Computed values

r²SCAN on r²SCAN+rVV10 geometries run on Cu(111) (clean surface), F atom (bonded to 3 Cu of the surface; one of 2 alike) of reacted F2 (split into 2 × F (on Cu)), coverage 1.14 per nm² (remark: other products may be lower) finished: Bader charge on F in the ground state = -0.70 e, QTAIM charge of F in the presence of the core hole, including the hole's charge = -0.06 e, increase in the adsorbate's Bader electron population with the core hole (an overestimate of the charge transfer) = 0.38
ωB97M-V//ωB97X-D3(BJ) run on gaseous Zr(SH)⁺, cation of: (sulfanyl)zirconium finished: ground-state multiplicity = 3
r²SCAN+rVV10 run on amorphous HfO₂ with 6.7 OH per 100 Å² of surface, tetrakis(dimethylamido)hafnium adsorbed on a full inhibitor layer of (diethylamino)trimethylsilane (bound by SiMe3(NEt2) + H* → SiC3H9* + C4H11N; 2.5 per nm²), 1.19 nm² cell (remark: not checked against measurements; one patch of a glass that a learned potential made) finished: adsorption energy for molecular (undissociated) adsorption, negative if favourable = -0.88 eV
scalar-relativistic r²SCAN run on an isolated pair of neutral Sn and Pt atoms, lowest electronic state found, relative to the separate atoms (remark: not checked against measurements; lacks spin-orbit coupling, which matters here) finished: potential energy of interaction with the atoms 1.8 Å apart = 3.638 eV, potential energy of interaction with the atoms 2 Å apart = -2.229 eV, potential energy of interaction with the atoms 2.2 Å apart = -4.210 eV
r2SCAN run on quartz (silica) in #154, fluorine-carbon pair (F_O–C_Si), charge -1, C1 symmetry, local vibrational mode: the highest of 3, in a phonon gap finished: normalized kinetic energy distribution (KED) weight in the mode for a neighboring O atom 1.42 Å away from the defect's C = 0.32, normalized kinetic energy distribution (KED) weight in the mode for a neighboring O atom 1.40 Å away from the defect's C = 0.21, fractional contribution of the defect's carbon atom to the kinetic energy of the mode = 0.13, fraction of the mode's kinetic energy on a nearby Si atom (larger contribution of 2 such atoms) = 0.09, mode kinetic energy fraction on the smaller contributor of 2 nearby Si atoms = 0.05
r2SCAN run on 4H-silicon carbide, hydrogen-carbon pair (Hᵢ–C_Si), 4H polytype, charge -1, Cs symmetry, local vibrational mode: the 3rd highest of 3, a bend or wag of H across its bond to C finished: deuterium isotopic shift Δν in the harmonic approximation (D substituted for the defect H) = -343.7 cm^-1, ν(H)/ν(D) (harmonic, H → D at the defect) = 1.339, Δω_harm (¹²C→¹³C at defect C) = -1.1 cm^-1, Δω_harm (¹²C→¹³C, one C at 1.63 Å from defect C) = -1.7 cm^-1
r2SCAN run on cubic iridium in #225, isolated 1.09 nm thick (110) slab, 8 atomic layers, with 9.5 H atoms/nm² adsorbed in an ordered layer on the top face, 300 K, current along [1-10], by projection on atomic spheres finished: proportion of the total ballistic conductance G_bal in atomic plane 6, counting from the top = 9.6 %, proportion of the total ballistic conductance G_bal in atomic plane 7, counting from the top = 12.7 %, proportion of the total ballistic conductance G_bal in atomic plane 8, counting from the top = 16.8 %
r2SCAN run on extra O atom at the dangling bond of a Si atom bound to three C atoms near the interface of SiO₂ on the (0001) and (000-1) faces of 4H-SiC, 0.8 Å into the 4H-SiC from interface 1, the Si face, (0001), of 4H-SiC against SiO2 (remark: one site in one model; one charge is only metastable; a lower structure may be missing; the passivant also bonds to other atoms; the same calculation in HSE06 missed its lab check) finished: (0/-1) charge transition level above the VBM of 4H-SiC = -0.02 eV
r²SCAN+rVV10 run on wurtzite-type AlN with boron substituted on 8.33% and yttrium on 8.33% of the cation sites, stress-free, one quasi-random Al40B4Y4N48 cell, single domain finished: clamped-ion piezoelectric coefficient e33 = -0.47 C/m², internal-strain contribution to the piezoelectric constant e33 = 2.18 C/m², clamped-ion elastic stiffness C33 = 454 GPa
r²SCAN+rVV10 run on single W adatom atop a coherently strained Ag monolayer on W(110) (remark: this method missed its lab check on metal adatoms; the clean slab's structure differs between functionals; the added element's arrangement is assumed) finished: E_ads (vs. isolated atom, negative = bound) = -2.932 eV
r²SCAN-D4//ωB97X-D3(BJ) run on gas-phase dissociation GeH2(OMe) → GeH(OMe) + H (remark: not checked against measurements) finished: bond dissociation energy at 0 K = 1.89 eV
rev-vdW-DF2 run on Ti(CH3CH(CH3)O)4(NH) adsorbed on N/Ti-terminated TiN(100) finished: d_max(C-O) within the adsorbate = 1.43 Å, r(Ti–N) within the adsorbate = 1.91 Å